DFT results

compound  method  remark  result
Ca2Si (001)/TlF (100) stack  r2SCAN+rVV10  -  work of separation per unit area 0.621 J/m2; minimum interfacial distance 2.17 Å; dipole-induced potential shift at the interface -0.333 eV
Pm-3m Fe4N(100) on Fm-3m HoS(100)  r2SCAN+rVV10  -  work of separation per unit area 2.07 J/m2; minimum interfacial distance 2.24 Å; work function of Fe4N minus that of HoS 1.89 eV
cubic TaN (100)/Nb (100) stack  r2SCAN+rVV10  -  work of separation per unit area 3.00 J/m2; minimum interfacial distance 2.23 Å; work function of TaN minus that of Nb -0.518 eV
SnS (100)/rhombohedral Ga2O3 (10-11) stack  r2SCAN+rVV10  -  work of separation per unit area 0.723 J/m2; minimum interfacial distance 2.16 Å; dipole-induced potential shift at the interface -1.15 eV
I41/amd WB(001) on Fm-3m Cu(100), fit 4  r2SCAN+rVV10  -  work of separation per unit area 3.89 J/m2; minimum interfacial distance 1.98 Å; work function of WB minus that of Cu 0.0943 eV
CuAl2 (110)/TaS2 (0001) stack, lattice match 2  r2SCAN+rVV10  -  work of separation per unit area 1.21 J/m2; minimum interfacial distance 2.26 Å; work function of CuAl2 minus that of TaS2 -1.51 eV
Al (100)/Ba2MgWO6 (110) stack, lattice match 4  r2SCAN+rVV10  this method failed a lab check: work of separation  work of separation per unit area 1.18 J/m2
cubic HfO2 (110)/Nb2O5 (100) stack  r2SCAN+rVV10  -  work of separation per unit area 2.32 J/m2; minimum interfacial distance 1.93 Å; dipole-induced potential shift at the interface -2.61 eV
V3Sb (110)/ZrTe3 (001) stack  r2SCAN+rVV10  -  work of separation per unit area 3.02 J/m2; minimum interfacial distance 2.53 Å; work function of V3Sb minus that of ZrTe3 -1.16 eV
P63/mmc La(0001) on I4/mmm Pa(110)  r2SCAN+rVV10  -  work of separation per unit area 2.15 J/m2; minimum interfacial distance 3.11 Å; work function of La minus that of Pa -0.219 eV
Co2Si (100)/CeO2 (111) stack  r2SCAN+rVV10  this method failed a lab check: work of separation  work of separation per unit area 2.81 J/m2
Al3Sc (111)/ThO2 (111) (fluorite structure) interface  r2SCAN+rVV10  this method failed a lab check: a work of adhesion's change between two substrates  interface separation energy 0.980 J/m2; metal–substrate work of adhesion Wa (not exceeding 2σ_metal) 0.977 J/m2; equilibrium wetting angle θeq 110 degrees
TiN (001)/ZrO2 (110) (polar orthorhombic hafnia structure) interface  r2SCAN+rVV10  this method failed a lab check: a work of adhesion's change between two substrates  interface separation energy 1.49 J/m2; metal–substrate work of adhesion Wa (not exceeding 2σ_metal) 1.49 J/m2; equilibrium wetting angle θeq 99.5 degrees
LaOF (001)/ZnRh2O4 (100) stack  r2SCAN+rVV10  -  work of separation per unit area 1.88 J/m2; minimum interfacial distance 2.03 Å; dipole-induced potential shift at the interface 0.115 eV
MoP (10-11)/Ag2SiO3 (011) stack  r2SCAN+rVV10  this method failed a lab check: work of separation  work of separation per unit area 2.30 J/m2
F-43m InSb(100) on Fd-3m Ge(100), fit 2  r2SCAN+rVV10  -  work of separation per unit area 1.17 J/m2; minimum interfacial distance 2.61 Å; dipole-induced potential shift at the interface -0.427 eV
Zr (10-10)/CaO (100) stack  r2SCAN+rVV10  this method failed a lab check: work of separation  work of separation per unit area 1.53 J/m2
Pt (100)/Cu3VSe4 (100) stack  r2SCAN+rVV10  this method failed a lab check: work of separation  work of separation per unit area 1.61 J/m2
Xe (111)/KErTe2 (0001) stack  r2SCAN+rVV10  -  work of separation per unit area 0.151 J/m2; minimum interfacial distance 3.70 Å; dipole-induced potential shift at the interface 0.200 eV
Ta (100)/NiSi (011) stack  r2SCAN+rVV10  -  work of separation per unit area 4.53 J/m2; minimum interfacial distance 2.49 Å; work function of Ta minus that of NiSi -0.895 eV
Fm-3m TiC(100) on R3m InGaZnO4(11-20)  r2SCAN+rVV10  this method failed a lab check: work of separation  work of separation per unit area 1.67 J/m2
NiSb (10-11)/InN (11-20) stack  r2SCAN+rVV10  this method failed a lab check: work of separation  work of separation per unit area 2.04 J/m2
Ca2V2O7 (101)/Nb2O5 (111) stack  r2SCAN+rVV10  -  work of separation per unit area 0.956 J/m2; minimum interfacial distance 2.13 Å; dipole-induced potential shift at the interface -0.944 eV
P21/m HfTe3(001) on Pa-3 FeS2(100)  r2SCAN+rVV10  this method failed a lab check: work of separation  work of separation per unit area 0.479 J/m2
ScAl3 (110)/TlBr (110) stack  r2SCAN+rVV10  this method failed a lab check: work of separation  work of separation per unit area 1.14 J/m2
I41/amd Sn(100) on P6/mmm ThIr5(11-21)  r2SCAN+rVV10  -  work of separation per unit area 3.07 J/m2; minimum interfacial distance 2.58 Å; work function of Sn minus that of ThIr5 -0.439 eV
CsPbF3 (100)/BaO2 (001) stack  r2SCAN+rVV10  -  work of separation per unit area 0.416 J/m2; minimum interfacial distance 2.72 Å; dipole-induced potential shift at the interface -1.02 eV
YPtSb (100)/KCl (100) stack, lattice match 2  r2SCAN+rVV10  -  work of separation per unit area 0.594 J/m2; minimum interfacial distance 2.99 Å; dipole-induced potential shift at the interface 2.17 eV
MnPt (110)/Bi2Se3O10 (100) stack  r2SCAN+rVV10  this method failed a lab check: work of separation  work of separation per unit area 1.60 J/m2
P63/m Ba4Ta2O9(10-10) on Pnma LaInO3(001)  r2SCAN+rVV10  -  work of separation per unit area 0.769 J/m2; minimum interfacial distance 2.33 Å; dipole-induced potential shift at the interface -1.01 eV
Mg2Si (111)/GeSb2Te4 (0001) stack  r2SCAN+rVV10  -  work of separation per unit area 0.612 J/m2; minimum interfacial distance 3.06 Å; dipole-induced potential shift at the interface -1.37 eV
Ag3Sn (100)/Pd3Te2 (021) stack  r2SCAN+rVV10  -  work of separation per unit area 1.40 J/m2; minimum interfacial distance 2.59 Å; work function of Ag3Sn minus that of Pd3Te2 -0.223 eV